C2H6 adsorbed on Al/Cu-terminated θ-CuAl2(101) by optB88-vdW//rev-vdW-DF2 (remark: the same calculation in rev-vdW-DF2 missed its lab check on binding energies) → Gibbs adsorption energy within the harmonic approximation at 200 °C and 10 Pa 0.68 eV, Gibbs adsorption energy within the harmonic approximation at 300 °C and 10 Pa 0.86 eV, Gibbs adsorption energy within the harmonic approximation at 400 °C and 10 Pa 1.03 eV